## HfAu2 (space group I4/mmm, No. 139)
vdW-DF2 results
formation energy per atom: -0.49 eV atom⁻¹